| Formula | Case | Method | Remark | Dopant or impurity segregation energy, bulk Mo substitutional site as zero (negative if trapped) [eV] |
|---|---|---|---|---|
| Pt segregant at the Σ3 (112)[1-10] STGB in bcc Mo | solute replacing Mo at 1.4 Å from the GB plane, coverage of 1 atom per 0.73 nm² | r2SCAN meta-GGA | this method missed its lab check | -0.62 |